First-principles data

V_O close to the interface in SiO₂/Si(001) model 3 (0.9 Å into the Si from interface 1, total charge 0, reaction: among the atoms of Si-Si + NH3, a step that breaks N-H and forms Si-H) was studied in r²SCAN+rVV10 (remark: one path at one site in one model; not checked against measurements), where its energy change from the isolated neutral site and gaseous NH₃ to the initial state equals -0.57 eV and its ΔEFS vs. neutral site + NH₃(g) equals -0.94 eV.